Simulation summary

| Compound | Theory | Remark | Result |
|---|---|---|---|
| InAlAs₂(110) covered by Rh | r2SCAN with HSE06 band edges | this method failed a lab check: a barrier's change between two contacts on one III–V crystal; this method failed a lab check: a barrier's change between two nitrides or other such compounds on Si or Ge | ΦBn 0.654 eV; ΦBp 0.707 eV |
| Fm-3m Pt(111) on I41/amd YPO4(110) | r2SCAN+rVV10 with HSE06 band edges | this method failed a lab check: a barrier's change between two metals on one substrate | ΦBn 3.92 eV; ΦBp 3.95 eV |
| Fddd RuAl2(001) on P-3m1 HfS2(0001) | r2SCAN+rVV10 with HSE06 band edges | - | valence band offset ΔEv (positive if lower in HfS₂) 1.71 eV; conduction band offset ΔEc (positive if lower in HfS₂) 0.455 eV |
| In(101) coating on Mg-terminated KMgF₃(001) | r2SCAN+rVV10 | - | equilibrium interfacial distance d0 3.09 Å |